With r2SCAN, we obtain for In4Se5 (No. 5) (temperature: 600, carriers: electrons, doping: 19) an AMSET peak σS² along the most favourable axis divided by σS² along the least favourable axis at equal n-type doping and 600 K of 50.9, a peak n-type ZT at 600 K with an assumed lattice thermal conductivity of 0.35, an electron deformation potential of 2.4 eV and an ε∞ used in AMSET of 7.9.